crystal & space group & system & method & remark & result \\
\hline
a-HfO2/a-In3GaZn2O8 stack & - & Hf atom (bonded to 6 O at 1.98 to 2.30 Å; 3.4 Å from the defect's centre; at the interface) at an O vacancy with added 2 H (charge +4; 0.7 Å into the amorphous HfO2 from the interface) in a stack & HSE06 hybrid DFT & one small model of the interface; includes a wider rearrangement of the stack; the passivant doesn't stay bonded at the defect & ground-state intrinsic atomic orbital (IAO) charge on the hafnium atom 1.58 e \\
In-Ga-O in the amorphous phase (In:Ga at. ratio 2:1) & - & O atom (bonded to 2 In and 2 Ga at 1.84 to 2.31 Å), defect-free, quenched sample 8 & HSE06 on r2SCAN geometries & such values missed their lab check; a learned potential made the glass & C_Q(¹⁷O) -1.68 MHz \\
magnesium aluminium oxide spinel & Fd-3m & Ag_i & G₀W₀@r2SCAN + r2SCAN relaxation energies & a lower state may be missing; less sure for a partly filled d or f shell; the host's gap may be too narrow; not converged with the cell's size; not checked against measurements & (2+/+) thermodynamic transition level above the valence band edge 1.92 eV; (+/−) thermodynamic transition level above the valence band edge 7.37 eV \\
clean c-TaN(100) with a distorted structure & - & Br atom (bonded to Ta of the surface; one of 2 alike) of reacted Br2 (split into 2 × Br (on Ta)), coverage 0.65 per nm² & RPBE ΔSCF on r2SCAN+rVV10 geometries & its lab check passed, but had no case like this; the thin slab distorts; the surface is metastable, as it has a lower form; the slab is probably too thin, so it may be 0.4 eV off; other products may be lower & Br 3d5/2 BE (vs. EF, one-point calibration to experiment) 68.77 eV \\
bare Ir(111) surface & - & band of the umbrella of CH3 bonded to N (mixed with the antisymmetric deformation of CH3 bonded to N; 7 modes per cell) at the reacting site after the step Ti(NMe2)4 → Ti(NMe2)3* + NMe2*, 1.0 nm² cell & r2SCAN+rVV10 & not checked against measurements; the product may have lower forms & IR intensity per cell with the field normal to the surface 1.5 km/mol \\
h-boron nitride & P6_3/mmc & N_B, at the measured lattice, charge +1, spin 1/2, about D3h symmetry & PBEsol on HSE06 geometries & - & combined contribution of all boron atoms to the net spin magnetisation 0.13 electrons; combined contribution of all nitrogen atoms to the net spin magnetisation 0.87 electrons \\
F-terminated amorphous HfO2 (6.7 F nm⁻²) & - & surface Hf atom (bonded to 5 F and O, and to O of the adsorbate; 1.8 Å below the adsorbate-free surface's top heavy atom) beside intact adsorbed H2O2, coverage 0.84 per nm² & r2SCAN ΔSCF on r2SCAN+rVV10 geometries & its lab check passed, but had no case like this; one small patch, and a learned potential made the glass; the surface is metastable, as it has a lower form; a bond of the surface opens; less sure for a transition metal in a compound & ΔBE(Hf 4f7/2) vs. the substrate peak 1.45 eV; Hf 4f7/2 XPS shift due to initial-state effects, measured from the substrate's own peak 0.81 eV; Hf 4f7/2 core-level shift from the substrate line (final-state part only) 0.64 eV \\
bare Mo(110) surface & - & band of the antisymmetric Mo-N stretch of NH bonded to two Mo and N (mixed with the skeletal bend at NH bonded to two Mo and N; Mo-N stretch of NH2 bonded to Mo and N; one mode per cell) at the reacting site after the step N2H4 → NHNH2* + H* (N2H4 dissociates at a bond to H), 1.1 nm² cell & rev-vdW-DF2 & the product may have lower forms & average interatomic distance in the bonds that stretch 2.197 angstrom \\
amorphous-phase GeSe2 & - & reaction Ge-Se + H2 → Ge-H + H-Se of one molecule with one Ge-Se bond, at one 2.38 Å bond picked as typical, with the attacked Ge bonded to 4 Se, and the leaving Se to 2 Ge at an angle of 80° to the bond & r2SCAN+rVV10 & a learned potential made the glass & theoretical E_LUMO − E_HOMO at Γ for the starting cell without the molecule 1.28 eV; theoretical zone-centre energy gap of the cell before the neighbouring molecule reacts 1.28 eV; theoretical gamma-point energy gap of the simulation cell at the TS geometry 1.20 eV; theoretical supercell band gap at Γ in the product state 1.29 eV \\
Ge_2O≡Ge dangling bond near the Ge(001)/SiO2 interface & - & 0.6 Å into the Ge from interface 1, total charge 0, reaction: Ge• + HCl → Ge-Cl + H & HISS & one path at one site in one model; the released atom ends up bonded, not free; an end point may not be fully relaxed; may include a change elsewhere in the stack; not checked against measurements & final-state energy relative to the isolated neutral dangling bond and gas-phase HCl 1.18 eV \\
single Ru adatom on 1 ML pseudomorphic Ru/Ta(110) & - & - & transition-state theory on r2SCAN+rVV10 & not checked against measurements; the adatom is partly embedded, or the surface buckles under it; the slab's magnetism may be an artefact; the clean slab's structure differs between functionals; the added element's arrangement is assumed; the prefactor is assumed, and may be tenfold off & k_hop per path along the easiest direction (T = 25 °C) 19000 s⁻¹; k_hop per path along the easiest direction (T = 100 °C) 1.2e+06 s⁻¹; k_hop per path along the easiest direction (T = 250 °C) 1.5e+08 s⁻¹; k_hop per path along the easiest direction (T = 400 °C) 2.4e+09 s⁻¹ \\
Ru substituting for Co at the B20 CoSi(001)/O-terminated α-quartz SiO2(0001) coincidence interface & - & substituting on the most compressed Co site, one solute atom per 1.54 nm², matched at 8:7 surface cells, rotated by 0°, SiO2 strained by 2.9% and 1.8% & r2SCAN meta-GGA & not checked against measurements; an idealized interface, with no sites tried inside the SiO2; the partner has distorted; r2SCAN probably overstates its magnetism; the host has moments that may be an artifact; the interface was relaxed in a higher electronic state & E_seg relative to a substitutional site in bulk CoSi (negative if bound) -0.36 eV \\
OH/H-terminated GaAs(110) (one OH on each surface Ga, one H on each surface As) & - & band of the Ga-O stretch of O bonded to Ga and Si (mixed with the Si-O stretch of O bonded to Ga and Si; one mode per cell) at the reacting site after the step O-H* + SiMe3(NMe2) → O-SiMe3* + HNMe2, 1.4 nm² cell & r2SCAN+rVV10 & not checked against measurements; the product may have lower forms & IR intensity per cell with the field normal to the surface 0.3 km/mol \\
NiSi2 & Fm-3m & Sn migration by the vacancy mechanism, on Si's site, paired with a vacancy of Si, rich limits set by the pure elements or spontaneous vacancies, ignoring other compounds & r2SCAN meta-GGA & this method missed its lab check; an upper bound; diffusion in real samples may be far faster & Q with thermal equilibrium vacancies (Ni-rich limit) 1.00 eV; Q with thermal equilibrium vacancies (Si-rich limit) 1.17 eV \\
α-cristobalite SiO2(101) surface with 4.9 single silanol groups per nm² & - & band of the Si-O stretch of OH bonded to Si (mixed with the bend of OH bonded to Si; motion of the slab's own bonds; the lower in wavenumber of 2 such; one mode per cell) at the reacting site before the step Zr-O-H* + Hf(NMe2)4 → Zr-O-Hf(NMe2)3* + HNMe2 (earlier: ZrCl4 binds at O-H and loses Cl as HCl, then H2O replaces the grafted group's Cl with OH, releasing HCl (three times)), 1.6 nm² cell & GGA-PBEsol & not checked against measurements & IR intensity per cell with the field normal to the surface 20 km/mol \\
gaseous VCl3(NHtBu) & - & name: (tert-butylamido)trichlorovanadium & G0W0@ωB97X-D3(BJ)//ωB97X-D3(BJ) & not checked against measurements & binding energy of occupied level 25, counted from the highest, with levels of like energy grouped 19.2 eV; binding energy of occupied level 26, counted from the highest, with levels of like energy grouped 23.0 eV; binding energy of occupied level 27, counted from the highest, with levels of like energy grouped 24.5 eV; binding energy of occupied level 28, counted from the highest, with levels of like energy grouped 24.7 eV; binding energy of occupied level 29, counted from the highest, with levels of like energy grouped 28.2 eV \\
second transition state in the aqueous cleavage of the Si-C bond of SiF3-C(SiH3)3 (a cluster model of SiC or SiCO) by HF & - & 3 further explicit waters, etchant at 1 mol/L, associative path; at this point: Si-C breaks and H transfer & B3LYP-D4/C-PCM & - & silicon–carbon separation along the bond to the leaving group 2.927 angstrom; imaginary frequency (absolute value) 206 1/cm \\
Si_2O≡Si dangling bond near the Si(001)/Al2O3 interface & - & 0.6 Å into the Si from interface 1, the upper (001) face of Si against Al2O3, total charge -1, reaction: Si-H + H in a bond of the channel → bare Si + H2 & HSE06 hybrid DFT & one path at one site in one model; the bonds that change differ from those named; this method missed its lab check & energy of the initial state relative to the neutral dangling bond alone, H2 in the gas and an electron at the conduction edge of Si -0.12 eV; energy of the transition state relative to the neutral dangling bond alone, H2 in the gas and an electron at the conduction edge of Si 1.05 eV; energy of the final state relative to the neutral dangling bond alone, H2 in the gas and an electron at the conduction edge of Si 0.01 eV \\
Ge(111), with one H on each top Ge atom & - & etch step (*Ge)2GeF2 + HCl(g) → (*Ge)GeClF2 + *GeH (HCl breaking the Ge-Ge back bond; once the site has reacted with 1 HF), 1.25 nm² cell & HSE06-D3(BJ)//r2SCAN+rVV10 & its k-points omit Γ, so the gap may be too wide & theoretical band gap of the thin slab before the reaction step, including surface states 1.89 eV; slab HOMO energy vs. vacuum before the reaction step -5.38 eV; energy of the lowest unoccupied state of the initial slab, referenced to vacuum -3.49 eV; theoretical gap between the highest occupied and lowest unoccupied levels of the thin slab at the TS, including surface states 1.47 eV; theoretical electronic band gap of the product-adsorbed thin slab, with surface states included 1.79 eV \\
amorphous indium gallium zinc oxide with an atomic ratio of In:Ga:Zn = 3:1:1 & - & In atom (with a share of the trapped electrons; neighbours O at 2.15, 2.20, 2.24, 2.27 and 2.44 Å; nearest metal In at 2.93 Å; 1.95 Å from the defect) at an O vacancy (charge 0; the missing O was bonded to 3 In and 1 Zn; nearest metals In at 2.0 Å, In at 2.1 Å, Zn at 2.5 Å, In at 2.7 Å and Zn at 2.9 Å) & r2SCAN meta-GGA & a learned potential made the glass; it may ionize in a larger cell & increase in s-electron count within the atomic sphere relative to the same atom without the defect 0.10 \\
NH2/H-terminated GaN(10-10) (one NH2 on each surface Ga, one H on each surface N) & - & band of the bend of NH bonded to three Ga (the higher in wavenumber of 2 such; one mode per cell) at the reacting site before the step N-H* + SiMe3(NMe2) → N-SiMe3* + HNMe2, 1.0 nm² cell & GGA-PBEsol & - & harmonic wavenumber 1035 1/cm \\
MoSi2 & - & (3 3 -2) surface, C11b structure, unreconstructed, vicinal to (110), third lowest-energy edge termination in PBEsol at midway chemical potentials, whose least coordinated atom is Mo with 5 neighbours, with 1 fewer Si atom per period than the crystal and its terraces would have & GGA-PBEsol & not checked against measurements & workfunction 3.87 eV \\
amorphous-phase GeS2 & - & one HF molecule, at one cell's lowest site, centred 2.52 Å from the nearest atom of the undisturbed glass, closest contact H to S 1.92 Å & rev-vdW-DF2 on r2SCAN+rVV10 geometries & not checked against measurements; a learned potential made the glass & solution energy E_sol (gas-phase reference, negative = bound) -0.58 eV \\
bilayer of GaSe-type GaInSe2 (Se-Ga-In-Se from the bottom) on GaSe-type GaInSe2 (Se-In-Ga-Se from the bottom) sliding from AbbA BaaB to AbbA CbbC stacking & - & sites lettered from the bottom, anions in capitals & DFT-LDA & not checked against measurements; the LDA lacks long-range dispersion & interlayer binding energy (in AbbA CbbC stacking) 10.00 meV/Å² \\
interstitial H near the interface of Si3N4 on GaN(1-100) & - & 5.8 Å into the GaN from interface 2, bonded to 1 Ga + 1 N at charge +1, bonded to 3 Ga at charge -1, Fermi level at the VBM of GaN, against H2 molecules & r2SCAN meta-GGA & one site in one model; not checked against measurements & defect formation energy in charge state +1 -0.01 eV; defect formation energy in charge state -1 4.35 eV \\
m-HfO2(010) sandwiched by Pt(111) electrodes & - & Hf atom (bonded to 4 O at 1.97 to 2.08 Å, 1 Pt at 2.67 Å and 1 N at 2.74 Å; bonded to the added N; 2.5 Å into the monoclinic HfO2(010) from the electrode's outer plane) at interstitial N (1.2 Å outside the electrode's outer plane) in a stack & PBEsol ΔSCF on r2SCAN geometries & atoms' shifts narrowly missed their lab check; one small model of the interface; the shift's zero is unsure by a few tenths of an eV; the frozen core made Hf's shifts 21% too large in test molecules & Hf 4f binding energy shift referenced to the average in defect-free monoclinic HfO2(010) at 3–5.5 Å from the metal -0.37 eV; initial-state Hf 4f binding-energy shift with respect to the mean peak position 3–5.5 Å from the metal in monoclinic HfO2(010) without the defect 0.07 eV; core-hole screening contribution to the Hf 4f BE shift, referenced to the average over sites 3–5.5 Å from the metal in defect-free m-HfO2(010) -0.44 eV \\
hexagonal hafnium diboride & P6/mmm & Sc diffusion via vacancies, on Hf's site, paired with a vacancy of Hf & PBEsol on r2SCAN geometries & the same calculation in r2SCAN missed its lab check; may not be converged with the cell's size & Q at fixed vacancy concentration 6.75 eV \\
In-Ga-O in the amorphous phase (In:Ga at. ratio 1:5) & - & O atom (neighbours Ga at 1.84 Å (which has 4 O), Ga at 1.89 Å (4 O), Ga at 1.95 Å (5 O); 2.39 Å from the defect) at an O vacancy holding one H (charge +1; as H on metal; the missing O was bonded to 4 Ga; nearest metals Ga at 1.9 Å, Ga at 2.2 Å, Ga at 2.3 Å, Ga at 2.5 Å and Ga at 3.3 Å) & r2SCAN ΔSCF & not checked against measurements; a learned potential made the glass; without the cell's charged background, about 0.2 eV higher per unit of positive charge & O 1s binding energy relative to the average for oxygen in the defect-free film 0.54 eV \\
the reaction SiH2Cl2* → SiH2Cl* + Cl* on Si-terminated PtSi(011) (axes b < a < c) precovered with 6.3 Cl per nm² & - & 1.58 nm² cell & harmonic transition-state theory on rev-vdW-DF2 & this method missed its lab check on clean surfaces' barriers; the surface itself rearranges; the barrier may be too high, as the path starts above the reactants' lowest state; the layer rearranges into a higher form than its reference, and a lower one may exist & log10(kf/s⁻¹) at 200 °C -11.2; log10(kf/s⁻¹) at 300 °C -7.2; log10(kf/s⁻¹) at 400 °C -4.4 \\
Ta atom inserted into amorphous Ni50Ta50 & - & relaxed from the largest voids, mean over sites & PBEsol on r2SCAN geometries & the same calculation in r2SCAN missed its lab check; a learned potential made the glass; some hops don't start from their lowest state; single hops understate the barrier to diffusion & smallest single-jump activation barrier 1.13 eV \\
monoclinic gallium sesquioxide & - & C_i, with the pure elements as reservoirs & HSE06 hybrid DFT & a lower state may be missing; not checked against measurements & formation energy in the -1 charge state with the Fermi level at the valence band maximum 9.09 eV \\
hexagonal La2O3 & P-3m1 & Sb on La's site, charge +1, spin 1/2, about C3v symmetry, nucleus: Sb with 4 O at 1.99 Å, part of the defect and with the most spin & PBEsol on HSE06 geometries & this charge is never the stable one & ¹²¹Sb nuclear quadrupole coupling constant 100 MHz; net spin within the atom's Voronoi cell 0.332 electrons \\